Computed values

| Compound | Symmetry | Case | Functional | Remark | Result |
|---|---|---|---|---|---|
| reaction SiH3N(CH3)2* → N(CH3)2* + SiH3* on Si-terminated MnP-type RhSi(011) (axes b < a < c) precovered with 3.8 CH2CHCH2 per nm² | - | A = 1.58 nm² | RPBE//rev-vdW-DF2 | the layer has a lower arrangement that the search missed; the layer rearranges into a higher form than its reference, and a lower one may exist; any barrier to entering the layer is left out; only an estimate, as no saddle converged | transition-state energy referenced to the vapour-phase reactant 0.69 eV |
| gas-phase protolysis TaH3Cp2 + CH3CH2OH → TaH3(CH3CH2O)Cp + CpH | - | - | ωB97X-D3(BJ) | - | length of the reacting Ta–C bond in the first reactant 2.38 Å; Mayer bond order of the first reactant's reacting tantalum–carbon bond 2.00; atomic charge of Ta in the first reactant from Hirshfeld population analysis 0.25 e; r(H-O) for the reacting bond of reactant 2 0.96 Å; H-O Mayer BO (reacting bond, reactant 2) 0.98 |
| amorphous In-Ga-Zn oxide (In:Ga:Zn = 2:1:2) | - | O atom (bonded to 2 In and 1 Zn; 3.11 Å from the defect) at an O vacancy (charge 0; the missing O was bonded to 2 In and 1 Zn; nearest metals In at 1.7 Å, In at 1.9 Å, Zn at 2.0 Å, Zn at 2.9 Å and Ga at 3.6 Å) | DFT-r2SCAN | such values missed their lab check; a learned potential made the glass | ¹⁷O NMR quadrupolar coupling parameter C_Q 4.46 MHz; electric-field-gradient (EFG) asymmetry η 0.22 |
| reaction 2 Ni(tmeda)Cl2(g) + 7 Al(C2H5)3(g) → Ni2Al3(s) + 4 Al(C2H5)2Cl(g) + 2 tmeda(g) + 13 C2H4(g) + 13/2 H2(g) | - | tmeda: tetramethylethylenediamine | rev-vdW-DF2 | this method missed its lab check, putting depositions too far uphill | ΔE$_{elec}$ of reaction 4.85 eV; thermodynamic driving force as ΔG of reaction at 200 °C, each gas at 1 bar -7.66 eV; thermodynamic driving force as ΔG of reaction at 300 °C, each gas at 1 bar -9.84 eV; thermodynamic driving force as ΔG of reaction at 400 °C, each gas at 1 bar -12.01 eV |
| Hf(N(CH$_3$)$_2$)3(NH)* on Hf/N-terminated HfN(100) | - | - | r2SCAN+rVV10//rev-vdW-DF2 | the same calculation in rev-vdW-DF2 missed its lab check | E$_{form}$ using solid Hf and CH$_4$, NH$_3$ and H$_2$ gases as references -0.34 eV |
| otherwise H-terminated Si(001)-(2×1) with rebonded SB steps | - | reaction SbH3(g) → SbH2* + H* (dissociative adsorption) at the two atoms of the upper terrace's last dimer (bare Si and bare Si), surface supercell of 4.73 nm² | transition-state theory on RPBE//r2SCAN+rVV10 | r2SCAN+rVV10 missed its lab check on barriers; a barrierless path may exist; a lower path may exist | log₁₀ of the rate of crossing the barrier from the gas, per free site, in s⁻¹, at p = 1 Torr and T = 400 °C 0.8; log₁₀ of the rate of crossing the barrier from the gas, per free site, in s⁻¹, at p = 1 Torr and T = 600 °C 1.3; log₁₀ of the rate of crossing the barrier from the gas, per free site, in s⁻¹, at p = 1 Torr and T = 800 °C 1.6; log₁₀ of the rate of crossing the barrier from the gas, per free site, in s⁻¹, at p = 1 Torr and T = 1000 °C 1.8 |
| Mo diffusion along the symmetric tilt grain boundary of hcp Ru with boundary plane (11-23) and tilt axis [1-100] | - | - | DFT-r2SCAN | this method missed its lab check | Q along [1-100] (formation + migration) 2.69 eV; Q along [11-2-2] (formation + migration) 2.95 eV |
| 3C-SiC | F-43m | complex of a P dopant on a Si site and a Si vacancy ($\mathrm{P_{Si}}$–$\mathrm{V_{Si}}$), 3C polytype, charge -1, spin 1, about Cs symmetry, nucleus: C with 3 Si at 1.82 to 1.83 Å, 3.32 Å from the atom with the most spin | r2SCAN on HSE06 geometries | in a test radical the isotropic part was over 25% off the all-electron value | A$_{iso}$(¹³C) 79.6 MHz; b(¹³C) (where A∥ = a + 2b) 23.0 MHz |
| monoclinic HfO$_2$ | - | complex of a S dopant on an O site and a S dopant on an O site ($\mathrm{S_{O}}$–$\mathrm{S_{O}}$), charge 0, on the O site with 3 Hf at 2.04 to 2.14 Å, atom: Hf with 5 O at 2.07 to 2.31 Å and 2 S at 2.39 to 2.43 Å, 2.4 Å from the defect | DFT-r2SCAN | - | net Bader charge on Hf in the ground state 2.44 e; shift in the QTAIM atomic charge of Hf from its value in the defect-free crystal -0.21 e |
| F on O's site in amorphous Ga2O3 | - | at an O site originally bonded to Ga at 1.84 Å, Ga at 1.84 Å, Ga at 1.91 Å, Fermi level at the conduction band minimum, against ½F2 and ½O2 | DFT-HSE06 | a learned potential made the glass; not checked against measurements; one site in one model; may include the glass's own relaxation; includes a lasting rearrangement of the glass | formation energy in charge state +1 0.50 eV |
| amorphous InZnO_x (In/Zn = 5/1) | - | Zn atom (bonded to 4 O; 3.44 Å from the defect) at interstitial H (charge -1; as H on metal; nearest metals In at 1.9 Å, In at 2.0 Å, In at 2.9 Å, Zn at 3.1 Å and Zn at 3.4 Å) | DFT-r2SCAN | such values missed their lab check; a learned potential made the glass; usually not the lowest form at this charge | ⁶⁷Zn quadrupolar coupling constant C_Q -21.1 MHz; electric-field-gradient (EFG) asymmetry η 0.27 |
| α-cristobalite SiO$_2$(101) surface with 4.9 single silanol groups per nm² | - | band of the antisymmetric Si-C stretch of CH3 bonded to Si (mixed with the rock of CH3 bonded to Si; skeletal bend at Si bonded to two C, N and O; one mode per cell) at the reacting site after the step O-H* + SiMe3(NEt2) → O-SiMe2(NEt2)* + CH4, simulation cell of 1.6 nm² | DFT-PBEsol | not checked against measurements; the product may have lower forms | infrared intensity per cell for polarization perpendicular to the surface 5.2 km/mol |
| the reaction AlClI2* → AlClI* + I* on Al-terminated D023-ZrAl3(110) | - | - | rev-vdW-DF2 | this method puts whole depositions too far uphill | ΔE$_r$ (each adsorbed species calculated separately) -0.15 eV |
| RuO$_2$ | P4$_2$/mnm | (100) cleavage, tetragonal rutile structure, split between adjacent oxygen planes spaced 0.50 Å apart | RPBE on rescaled r2SCAN geometries | not checked against measurements | relaxed W$_{sep}$ (1×1 cell, total for the two surfaces) 2.09 J m⁻² |
| gaseous GaCl2(dmp) | - | name: dichloro(3-dimethylaminopropyl)gallium | G0W0@ωB97X-D3(BJ)//ωB97X-D3(BJ) | not checked against measurements | negative of the energy of occupied level 26 relative to vacuum, counted from the highest, degenerate levels grouped 29.9 eV |
| Al$_3$Ir | P6$_3$/mmc | freestanding 1.93 nm (0001) film, 15 atomic layers, Al termination on both faces, as-cut d$_{12}$ = 1.32 Å to the mixed Al/Ir subsurface layer | RPBE on rescaled r2SCAN geometries | this method missed its lab check on elements' work functions | workfunction ϕ 3.74 eV |
| NbN | P-6m2 | La diffusion by exchange with a vacancy, substitutional on the Nb site, paired with a Nb vacancy, chemical potentials limited by the elemental phases or spontaneous vacancy formation, competing compounds neglected | RPBE on r2SCAN geometries | the same calculation in r2SCAN missed its lab check; diffusion in real samples may be far faster | activation energy for diffusion including vacancy formation in the niobium-rich limit 4.89 eV; activation energy for diffusion including vacancy formation in the nitrogen-rich limit 2.98 eV |
| hexagonal La2O3 | P-3m1 | Sr on La's site next to a vacancy of O, charge 0, spin 1/2, on the O site with 6 La at a mean 2.73 Å, about Cs symmetry, nucleus: La with 7 O at 2.35 to 2.73 Å, 3.82 Å from the atom with the most spin, mean of 2 alike | r2SCAN on HSE06 geometries | the isotropic part lacks core polarization | isotropic part of the ¹³⁹La hyperfine tensor 10.8 MHz; ¹³⁹La dipolar hyperfine term A$_{dip}$ (A∥ = A$_{iso}$ + 2A_dip) 0.19 MHz |
| α-BeO | - | complex of a B dopant on a Be site and a F dopant on an O site ($\mathrm{B_{Be}}$–$\mathrm{F_{O}}$), most stable configuration of each charge state | DFT-r2SCAN | not checked against measurements | lowest eigenvalue of the elastic dipole tensor in charge state 0 (positive for lattice expansion) -1.6 eV; P$_2$ (q = 0), elastic dipole tensor eigenvalue with P$_1$ ≤ P$_2$ ≤ P$_3$ (positive for expansion) 4.1 eV; largest eigenvalue of the defect force-dipole tensor at charge 0 (positive when the defect expands the lattice) 19.8 eV |
| the reaction NiCp(NO)(g) → Ni(s) + 5/2 C2H2(g) + NO(g) | - | - | ωB97M-V with measured sublimation enthalpies | this method missed its lab check | ΔH_298K for the reaction 4.19 eV |
| amorphous 1:2:1 indium-gallium-zinc oxide | - | Ga atom (bonded to 5 O at 1.89 to 1.97 Å), pristine, quenched model 7 | DFT-r2SCAN | such values missed their lab check; a learned potential made the glass | gallium-71 quadrupolar coupling C_Q -9.8 MHz; electric-field-gradient (EFG) asymmetry η 0.63 |
| product complex of the gas-phase ligand exchange Mo(CH2CHCH2)Cp(CO)2 + TiCl4 → MoCpCl(CO)2 + Ti(CH2CHCH2)Cl3 | - | spin-zero state | ωB97X-D3(BJ) | - | Ti–C separation for the bond created by the reaction 2.09 Å; bond order (Mayer) of the Ti–C bond formed on going from reactants to products 1.69 |
| gas-phase addition WOF4 + SiH3N(CH3)2 → W(N(CH3)2)(SiH3O)F4 | - | - | ωB97M-V//ωB97X-D3(BJ) | - | Eckart tunnelling correction κ for the highest-energy TS at 100 °C 1; Eckart tunnelling correction κ for the highest-energy TS at 200 °C 1; Eckart tunnelling correction κ for the highest-energy TS at 300 °C 1; Eckart tunnelling correction κ for the highest-energy TS at 400 °C 1 |
| zinc-blende SiGe | - | Au dopant on a Si site ($\mathrm{Au_{Si}}$), chemically ordered alloy, most stable configuration at every charge state | DFT-HSE06 | the spin is unsure; not checked against measurements | ε(-1/0) − E$_v$ 0.48 eV; pressure coefficient of the (0/-1) transition level relative to the valence band maximum -1 meV/GPa; pressure dependence of the (0/-1) level depth below E$_C$, d(E$_C$ − E$_T$)/dP -17 meV/GPa |
| reaction Ni(iPr-dad)2(g) + 2 SiH2Cl2(g) → NiSi2(s) + 2 iPr-dad(g) + 4 HCl(g) | - | iPr-dad: 1,4-diisopropyl-1,4-diazabutadiene | rev-vdW-DF2 | this method missed its lab check, putting depositions too far uphill | ΔE$_{elec}$ of reaction 2.58 eV; thermodynamic driving force as ΔG of reaction at 200 °C, each gas at 1 bar 0.26 eV; thermodynamic driving force as ΔG of reaction at 300 °C, each gas at 1 bar -0.19 eV; thermodynamic driving force as ΔG of reaction at 400 °C, each gas at 1 bar -0.64 eV |
| Mg at the Σ13 (510)[001] symmetric tilt grain boundary in fcc Al | - | one solute atom per 1.22 nm² | DFT-PBEsol | only its sign in r2SCAN was checked against measurements | Rice-Wang change in work of separation per solute atom, solute at its most stable site on either fracture surface (negative if embrittling) 0.17 eV |
| amorphous In$_2$O$_3$ | - | In atom (bonded to 5 O at 2.09 to 2.21 Å), pristine, quenched model 6 | HSE06 on r2SCAN geometries | such values missed their lab check, which had only other elements; a learned potential made the glass | ¹¹⁵In NMR quadrupolar coupling parameter C_Q 333 MHz |
| Eu-doped, O-deficient tetragonal HfO$_2$ (P42/nmc) with Eu on 18.8% of cation sites and compensating vacancies on 4.69% of O sites | - | zero pressure, one Hf$_{26}$Eu$_6$O$_{61}$ SQS | HSE06 on r2SCAN+rVV10 geometries | the same calculation in r2SCAN+rVV10 missed its lab check; the polar phase is strongly distorted; a more distorted form of the stress-free polar phase is lower; the tetragonal cell is distorted, and is tetragonal only on average; nearer to cubic than to tetragonal | energy above the polar orthorhombic phase (Pca2_1) -94.3 meV per formula unit |
| nitrided SiO2 on 4H-SiC(11-20) | - | C atom (bonded to 1 C at 1.58 Å and 3 Si at 1.91 to 1.93 Å; bonded to the added C; 2.1 Å into the 4H-SiC from the interface) at C on Si's site (charge 0; 0.9 Å into the 4H-SiC from the interface) in a stack | HSE06 ΔSCF | atoms' shifts narrowly missed their lab check; one small model of the interface | C 1s XPS chemical shift from the mean binding energy in the defect-free 4H-SiC interior 0.62 eV |
| fluorinated bixbyite Y2O3(111), with 3.1 bridging F per nm² | - | C atom (in CHO2; bonded to H and 2 O) of reacted HCOOH (split into CHO2 (on Y) and H (on O)), coverage 0.52 per nm² | r2SCAN on r2SCAN+rVV10 geometries | other products may be lower; less sure, as electrons probably drifted into a level that the hole pulls down | Bader charge of C with the core hole (hole charge included) 0.47 e; adsorbate Bader electron gain in the core-hole state (overstates charge transfer) 0.36 |
| initially bare Mo(110), then modified (added N: 1.2 per nm²) | - | recoil ejection of MoN from the surface, kick along the outward normal to the group MoN as a whole with ligands that it shared with its neighbours, which has 10 Mo-Mo and 3 N-Mo bonds to the surface and whose Mo lies 1.10 Å below the highest atom, 0.84 nm² cell at 0 K, one trajectory after a recoil of 9.319 eV, the departing fragment being the kicked atoms with any ligands that hung on them, less any that have broken away | r2SCAN molecular dynamics | - | rise of the leaving fragment at t = 14.29 fs 0.55 Å; rise of the leaving fragment at t = 28.73 fs 1.00 Å; rise of the leaving fragment at t = 46.93 fs 1.50 Å; rise of the leaving fragment at t = 63.65 fs 2.00 Å; rise of the leaving fragment at t = 83.3 fs 2.51 Å; rise of the leaving fragment at t = 114.18 fs 3.02 Å |
| Cl on O's site in amorphous In-Zn oxide (In:Zn = 1:3) | - | at an O site originally bonded to In at 2.08 Å, In at 2.11 Å, Zn at 2.15 Å, In at 2.35 Å | DFT-r2SCAN | a learned potential made the glass; not checked against measurements; one site in one model; includes a lasting rearrangement of the glass | Fermi level, counted upwards from the conduction band minimum, at which the ion takes two electrons and parts into a neutral O vacancy and a distant ion (charge +1) 0.54 eV |